Calculated properties

r2SCAN molecular dynamics predicts that one impact of a neutral 50 eV Ar atom on Cl/Si(100) at a coverage of 10.2 atoms/nm² (starting from the clean p(2×2) buckled-dimer surface) (normal incidence, aimed 0.1 Å from the highest atom (Cl), path passing 0.10 Å from Cl 1.0 Å above the top and 1.68 Å from Si at the top, slab at 0 K, depth below the host's highest atom (negative above)) (remark: one trajectory, not a mean) has a depth of the projectile (at 0.8 fs) of -4.70 Å, a depth of the projectile (at 5 fs) of -4.05 Å, a depth of the projectile (at 9.2 fs) of -3.40 Å, a depth of the projectile (at 13.6 fs) of -2.76 Å, a depth of the projectile (at 18.9 fs) of -2.14 Å and a depth of the projectile (at 20.3 fs) of -2.05 Å. r2SCAN molecular dynamics predicts that one impact of a neutral 25 eV Ar atom on α-quartz SiO2(0001) with 9.7 geminal silanols/nm² and 2.8 added HF/nm² (normal impact, aimed 0.1 Å from the top Si atom, perpendicular distances of the path 1.57 Å to H 1.6 Å above the top and 1.78 Å to O 1.6 Å above the top, slab temperature 0 K, depth zero at the host's highest atom, positive into the slab, negative above) (remark: one trajectory, not a mean) has a depth of the projectile (at 37.1 fs) of -0.87 Å, a depth of the projectile (at 40.1 fs) of -0.68 Å, a depth of the projectile (at 99.8 fs) of -0.09 Å, a depth of the projectile (at 196.9 fs) of -1.25 Å, a depth of the projectile (at 258.3 fs) of -2.44 Å and a depth of the projectile (at 351.9 fs) of -4.28 Å. r2SCAN molecular dynamics predicts that one impact of a neutral 25 eV Ar atom on hydroxylated monoclinic HfO2(-111), with 2.3 terminal OH and 2.3 bridging OH per nm², after adding 3.1 HF per nm² (perpendicular impact on a slab at 0 K, lateral offsets of 0.31 Å from Hf lying 2.1 Å below the uppermost host atom and 1.68 Å from O lying 1.6 Å below it, depth negative above that atom) (remark: one trajectory, not a mean) has a depth of the projectile (at 1.2 fs) of -2.31 Å, a depth of the projectile (at 7.1 fs) of -1.66 Å, a depth of the projectile (at 13 fs) of -1.01 Å, a depth of the projectile (at 18.9 fs) of -0.36 Å, a depth of the projectile (at 26.1 fs) of 0.35 Å and a depth of the projectile (at 30.1 fs) of 0.57 Å.